DFT results

Q: What does PBEsol on rescaled r2SCAN geometries give for the Si–Si solute pair (both atoms on Ru lattice sites) in Ru (space group P6_3/mmc) (96-site supercell, 4.33 Å apart, on lattice sites 4.27 Å apart, sharing 3 host neighbours) (remark: the same calculation in r2SCAN missed its lab check on indium's pairs in Cu and Ag; the interaction reaches far, so further shells and periodic images may matter)?
A: The E_b (positive if bound) is -0.320 eV.